DFT results

According to GGA-PBEsol, a 3-atom Ru cluster on bare TiN(100) (lowest form found, unreacted with the surface) (remark: the same calculation in r2SCAN+rVV10 missed its lab check) has an energy gain per atom on clustering of isolated adatoms (positive if clustering is favorable) of 0.85 eV, a single-atom removal energy, referenced to an isolated adatom on the surface of 1.44 eV, a ΔE per atom relative to bulk metal of 2.36 eV and an E_bind per atom, free-atom reference (positive = stable) of 5.41 eV.

According to r2SCAN+rVV10, Ti(0001)-supported Ni5 cluster (lowest total energy among the structures sampled, no cluster-surface reaction) (remark: this method missed its lab check; the slab's magnetism may be an artefact) has an energy gain per atom on clustering of isolated adatoms (positive if clustering is favorable) of 0.34 eV, a single-atom removal energy, referenced to an isolated adatom on the surface of 0.45 eV, a ΔE per atom relative to bulk metal of 0.02 eV, an E_bind per atom, free-atom reference (positive = stable) of 4.83 eV and a fragmentation energy into adsorbed clusters of 3 and 2 atoms of 0.53 eV.

According to r2SCAN+rVV10, a 6-atom Mg cluster on Si(111), with one H on each top Si atom (lowest form found, unreacted with the surface) (remark: this method missed its lab check; a larger cell may hold a lower, longer shape) has an energy gain per atom on clustering of isolated adatoms (positive if clustering is favorable) of 0.49 eV, a ΔE per atom relative to bulk metal of 1.22 eV, an E_bind per atom, free-atom reference (positive = stable) of 0.60 eV and a fragmentation energy into adsorbed clusters of 3 and 3 atoms of 1.23 eV.

At the HSE06+D3(BJ)//r2SCAN+rVV10 level, a 2-atom Ta cluster on α-cristobalite SiO2(101) with 4.9 F per nm² (lowest form found, unreacted with the surface) (remark: the same calculation in r2SCAN+rVV10 missed its lab check; rests on an intact structure that is metastable against reacting with the surface) shows an energy gain per atom on clustering of isolated adatoms (positive if clustering is favorable) of 2.36 eV, a single-atom removal energy, referenced to an isolated adatom on the surface of 4.73 eV and an E_bind per atom, free-atom reference (positive = stable) of 2.75 eV.

According to r2SCAN+rVV10, Cu(111)-supported Ti5 cluster (lowest total energy among the structures sampled, no cluster-surface reaction) (remark: this method missed its lab check) has an energy gain per atom on clustering of isolated adatoms (positive if clustering is favorable) of 0.52 eV, a single-atom removal energy, referenced to an isolated adatom on the surface of 0.72 eV, a ΔE per atom relative to bulk metal of 0.95 eV, an E_bind per atom, free-atom reference (positive = stable) of 3.92 eV and a fragmentation energy into adsorbed clusters of 3 and 2 atoms of 1.02 eV.

At the RPBE level, Ru(0001)-supported Sb2 cluster (lowest total energy among the structures sampled, no cluster-surface reaction) (remark: the same calculation in r2SCAN+rVV10 missed its lab check) shows an energy gain per atom on clustering of isolated adatoms (positive if clustering is favorable) of 0.02 eV, a single-atom removal energy, referenced to an isolated adatom on the surface of 0.04 eV and an E_bind per atom, free-atom reference (positive = stable) of 3.95 eV.

According to HSE06+D3(BJ)//r2SCAN+rVV10, a 4-atom palladium cluster supported on hydroxylated α-Al2O3(0001) bearing 15.3 bridging OH per square nanometre (lowest total energy among the structures sampled, no cluster-surface reaction) (remark: the same calculation in r2SCAN+rVV10 missed its lab check; a much lower form may have been missed; the program warned about an electronic state) has an energy gain per atom on clustering of isolated adatoms (positive if clustering is favorable) of 0.80 eV.

According to r2SCAN+rVV10, Ir(111)-supported Ta4 cluster (lowest total energy among the structures sampled, no cluster-surface reaction) (remark: this method missed its lab check; rests on an intact structure that is metastable against reacting with the surface) has an energy gain per atom on clustering of isolated adatoms (positive if clustering is favorable) of -0.35 eV, a single-atom removal energy, referenced to an isolated adatom on the surface of -0.36 eV, a ΔE per atom relative to bulk metal of 0.32 eV, an E_bind per atom, free-atom reference (positive = stable) of 7.99 eV and a fragmentation energy into adsorbed clusters of 2 and 2 atoms of -0.29 eV.

According to GGA-PBEsol, In_4/h-BN monolayer (lowest total energy among the structures sampled, no cluster-surface reaction) (remark: the same calculation in r2SCAN+rVV10 missed its lab check) has an energy gain per atom on clustering of isolated adatoms (positive if clustering is favorable) of 1.23 eV, a single-atom removal energy, referenced to an isolated adatom on the surface of 2.05 eV, an E_bind per atom, free-atom reference (positive = stable) of 1.45 eV and a fragmentation energy into adsorbed clusters of 2 and 2 atoms of 2.13 eV.

According to r2SCAN+rVV10, Ag(111)-supported Ru6 cluster (lowest total energy among the structures sampled, no cluster-surface reaction) (remark: this method missed its lab check) has an energy gain per atom on clustering of isolated adatoms (positive if clustering is favorable) of 1.76 eV, a ΔE per atom relative to bulk metal of 2.23 eV, an E_bind per atom, free-atom reference (positive = stable) of 4.44 eV, a fragmentation energy into adsorbed clusters of 4 and 2 atoms of 2.59 eV and a fragmentation energy into adsorbed clusters of 3 and 3 atoms of 2.77 eV.

At the r2SCAN+rVV10 level, Nb_3 on single-layer MoS2 (lowest total energy among the structures sampled, no cluster-surface reaction) (remark: this method missed its lab check; rests on an intact structure that is metastable against reacting with the surface) shows an energy gain per atom on clustering of isolated adatoms (positive if clustering is favorable) of 1.51 eV, a single-atom removal energy, referenced to an isolated adatom on the surface of 2.73 eV, a ΔE per atom relative to bulk metal of 2.62 eV and an E_bind per atom, free-atom reference (positive = stable) of 4.14 eV.

At the r2SCAN+rVV10 level, the clean Ta-terminated θ-TaN(0001) surface with an adsorbed Pd_4 cluster (lowest total energy among the structures sampled, no cluster-surface reaction) (remark: this method missed its lab check; a larger cell may hold a lower, longer shape; the program warned about an electronic state; the slab's magnetism may be an artefact) shows an energy gain per atom on clustering of isolated adatoms (positive if clustering is favorable) of 0.06 eV, a single-atom removal energy, referenced to an isolated adatom on the surface of 0.11 eV, an E_bind per atom, free-atom reference (positive = stable) of 5.45 eV and a fragmentation energy into adsorbed clusters of 2 and 2 atoms of 0.26 eV.